Within r2SCAN+rVV10, a gain peak (mostly the O-H stretch of weakly hydrogen-bonded OH bonded to Si and Y) in the infrared difference spectrum (after less before, reacting groups only, field normal to the surface, 20 cm-1 line width) of the step Y-O-H* + HfCl4 → Y-O-HfCl3* + HCl (earlier: YCp3 binds at O-H and loses Cp as CpH, then H2O replaces the grafted group's Cp with OH, releasing CpH (twice)) on α-cristobalite SiO2(101) with a single-silanol density of 4.9 nm⁻² (1.6 nm² cell) (remark: not checked against measurements; one OH had gained or lost an atom beforehand, which the equation doesn't show; noisy force constants; the product may have lower forms) is found to have an infrared intensity gained (per cell, as that of one line of the same height) of 210 km/mol.